DFT results

formula & theory & new W–I bond length in the first product [Å] & MBO of the newly formed W–I bond in product 1 & q_Hirshfeld(W) in product 1 [e] & Al-Br bond length in the second product (bond formed by the reaction) [Å] & Mayer bond order of the new Al-Br bond in the second product & Hirshfeld charge of the aluminum atom in the second product [e] \\
\hline
WBr₅ + AlI₃ → WBr₄I + AlBrI₂ (gas-phase ligand exchange) & ωB97X-D3(BJ) & 2.56 & 1.30 & 0.35 & 2.23 & 1.26 & 0.38 \\